Zr6CN (P312) | LDA | mean density of states in a window of roughly ±0.4 eV centred on E_F: 0.890 states/eV per atom
TiNbC (P-3m1), 2 + 2 superlattice | PBEsol+D3(BJ)-ATM | mean density of states in a window of roughly ±0.4 eV centred on E_F: 0.756 states/eV per atom
ZrMnZn3Cu (R3m) | GGA-PBEsol | mean density of states in a window of roughly ±0.4 eV centred on E_F: 0.611 states/eV per atom | spin polarization ratio near the Fermi energy: -82.30 % | maximum local spin moment: 2.811 μB
Mg2YSiGe (Cmmm), (1+1) SL | GGA-PBEsol | mean density of states in a window of roughly ±0.4 eV centred on E_F: 0.415 states/eV per atom
FeNi4 (I4/m) | MS0 | mean density of states in a window of roughly ±0.4 eV centred on E_F: 0.756 states/eV per atom | spin polarization ratio near the Fermi energy: -60.45 % | maximum local spin moment: 3.049 μB
TaSeS (P3m1), (3+3) SL | LDA | mean density of states in a window of roughly ±0.4 eV centred on E_F: 0.658 states/eV per atom
Co2Al2Ga (P-3m1) | LDA | mean density of states in a window of roughly ±0.4 eV centred on E_F: 0.732 states/eV per atom
MnCoSi (P63/mmc) | LDA | mean density of states in a window of roughly ±0.4 eV centred on E_F: 0.855 states/eV per atom | spin polarization ratio near the Fermi energy: -19.66 % | maximum local spin moment: 1.909 μB | E_MCA (positive: easy axis, negative: easy plane): -0.024 meV/atom | magnetocrystalline anisotropy energy per unit volume (positive values favor an easy axis): -0.371 MJ/m³ | orbital magnetic moment of the most magnetic element: 0.015 μB; vs measured: MnCoSi (TiNiSi type, Pnma): ordered moment = 3 μB (for Mn, approximate)
ordered V2Al0.5In0.5C (P-6m2), (1+1) SL | BEEF-vdW | mean density of states in a window of roughly ±0.4 eV centred on E_F: 0.656 states/eV per atom
Sr4CdInSi2 (Pmm2), (1+1) SL | PBEsol+SOC | mean density of states in a window of roughly ±0.4 eV centred on E_F: 0.618 states/eV per atom
MgZrNi4 (F-43m) | HISS | mean density of states in a window of roughly ±0.4 eV centred on E_F: 0.403 states/eV per atom
Co4PtNi (P6/mmm) | PBEsol+SOC | mean density of states in a window of roughly ±0.4 eV centred on E_F: 1.113 states/eV per atom | maximum local spin moment: 1.723 μB | max. abs. orbital moment on a single atom: 0.090 μB
Ir4SiGe (Pmc21), 1 + 1 superlattice | LDA | mean density of states in a window of roughly ±0.4 eV centred on E_F: 0.538 states/eV per atom
Cu6TiIn (Pmm2), (1+1) SL | r²SCAN+SOC | mean density of states in a window of roughly ±0.4 eV centred on E_F: 0.478 states/eV per atom
IrRhGe2 (Pmc21), (1+1) SL | AM05 | mean density of states in a window of roughly ±0.4 eV centred on E_F: 0.494 states/eV per atom
PdPtZn2O4 (R-3m), 1 + 1 superlattice | MS-B86bl | mean density of states in a window of roughly ±0.4 eV centred on E_F: 0.600 states/eV per atom
InSn (P-6m2), 1 + 1 superlattice | r²SCAN | mean density of states in a window of roughly ±0.4 eV centred on E_F: 0.518 states/eV per atom
ordered Zr0.5Ti0.5Si0.5Ge0.5 (Pmmm), (1+1) SL | GGA-PBEsol | mean density of states in a window of roughly ±0.4 eV centred on E_F: 0.579 states/eV per atom
MoNi3 (P4/mmm) | GGA-PBEsol | mean density of states in a window of roughly ±0.4 eV centred on E_F: 1.507 states/eV per atom
La2Rh4Si4ON (P4/mmm), (1+1) SL | GGA-PBEsol | mean density of states in a window of roughly ±0.4 eV centred on E_F: 0.395 states/eV per atom
HfZrTiN (Cm), (1+1) SL | vdW-DF-C09 | mean density of states in a window of roughly ±0.4 eV centred on E_F: 0.745 states/eV per atom
Sr2Au3Al4As (P-4m2) | TM | mean density of states in a window of roughly ±0.4 eV centred on E_F: 0.440 states/eV per atom
ZrVCN (Pmma) | r²SCAN | mean density of states in a window of roughly ±0.4 eV centred on E_F: 0.495 states/eV per atom
SrCaMgGa7 (P-4m2), 2 + 2 superlattice | r²SCAN | mean density of states in a window of roughly ±0.4 eV centred on E_F: 0.211 states/eV per atom